First-principles data

| formula | space group | case | functional | separation of the gallium–arsenic neighbours most extended by the load when sheared to 17.5% strain [Å] | separation of the gallium–arsenic neighbours most extended by the load when sheared to 21% strain [Å] | separation of the gallium–arsenic neighbours most extended by the load when sheared to 24.5% strain [Å] | separation of the gallium–arsenic neighbours most extended by the load when sheared to 28% strain [Å] | separation of the gallium–arsenic neighbours most extended by the load when sheared to 31.5% strain [Å] | separation of the gallium–arsenic neighbours most extended by the load when sheared to 35% strain [Å] |
|---|---|---|---|---|---|---|---|---|---|
| gallium arsenide | F-43m | (001)[110] shear loading, all other σ_ij = 0 | r²SCAN | 2.579 | 2.612 | 2.655 | 2.711 | 2.783 | 3.028 |